Simulation summary

- bond-breaking step BH3* → BH2* + hydrogen adatom on molybdenum (321) with a preadsorbed (CH3)3CN density of 3.0 nm⁻², 1.67 nm² cell: rev-vdW-DF2 (remark: the layer has a lower arrangement that the search missed; counts from the reactant's rearranged layer; the search may have missed a lower arrangement of the layer) length of the breaking B-H bond in the transition state 1.67 Å, imaginary frequency of the transition state (magnitude, rigid slab) 455 1/cm, transition-state net Bader charge of the adsorbate -0.95 e, E_ZPE(TS) − E_ZPE(IS) -0.04 eV